DFT results

V₂FrCl₈ [C2/m] was studied in r2SCAN+U+rVV10, where its shortest V–Cl bond length equals 2.18 Å and its shortest Fr–Cl bond length equals 3.57 Å. Within r2SCAN+rVV10, KGeSe₃ [P1̄] is found to have a shortest Ge–Se bond length of 2.28 Å and a shortest K–Se bond length of 3.31 Å. Rh3Ir4 [I4/mmm] was studied in r²SCAN, where its minimum Ir–Ir interatomic distance equals 2.69 Å, its shortest Rh–Ir bond length equals 2.70 Å and its minimum Rh–Rh interatomic distance equals 2.71 Å. BiMgSc₂ [P4/mmm] was studied in r²SCAN, where its minimum Sc–Sc interatomic distance equals 3.04 Å, its shortest Sc–Bi bond length equals 3.14 Å and its shortest Mg–Bi bond length equals 3.16 Å.